Computed values

## Nb3Au2 (space group I4/mmm)
MS-B86bl results
heat of formation: -0.23 eV per atom

## SrAg6As2 (space group P4/mmm), at 3 GPa
rSCAN results
density of states N(E) averaged over approximately EF ± 0.2 eV: 0.319 states/eV per atom

## cupric selenide (CuSe) (space group C2/m)
OFR2 results
density of states N(E) averaged over approximately EF ± 0.2 eV: 0.377 states/eV per atom
average electron speed at the Fermi level: 5.338 10⁵ m/s

## La2Mn2Al2C (space group C2/m)
MS0 results
remark: doubtful: it includes the strain energy of another functional's geometry
heat of formation: -0.21 eV per atom

## Ca3Mg2Li2P4 (space group P-3m1)
PBE0 results
computed electronic band gap: 2.55 eV

## Ru3Pt2Ag (space group Cm)
r2SCAN results
computed electronic band gap: 0.00 eV

## Ca3Hg2AsP3 (space group Cm)
PBEsol results
mean atomic volume: 21.9 Å³ per atom

## ZrV3O8 (space group Cm)
HSE06 results
net magnetic moment μ: 0.25 μB per atom

## MnCoTiSi2 (space group I-4m2)
MACE-MPA-0 (machine-learned potential) results
heat of formation: -0.53 eV per atom

## Ni3Au3Ga2 (space group Pmmm)
r2SCAN results
density of states N(E) averaged over approximately EF ± 0.2 eV: 0.440 states/eV per atom
Hill shear modulus: 43.14 GPa
Young's modulus E in the Hill approximation: 119.3 GPa
Poisson's ratio (Voigt–Reuss–Hill average): 0.383
polycrystalline longitudinal sound velocity: 4.106 km s⁻¹
shear sound speed (polycrystalline): 1.788 km s⁻¹

## In2TeSe (space group P3m1), P3m1 order with 17% unlike pairs
r2SCAN+D3(BJ) results
mean atomic volume: 32.7 Å³ per atom

## Na2AlH5 (space group P4/mmm)
r2SCAN+rVV10 results
onset energy of strong light absorption (abs. coeff. 10/μm): 5.372 eV
R at 589 nm: 7.724 %
refractive index n (λ = 589 nm): 1.770
imaginary refractive index (589 nm): 0.000
refractive index n (λ = 193 nm): 2.533
imaginary refractive index (193 nm): 0.781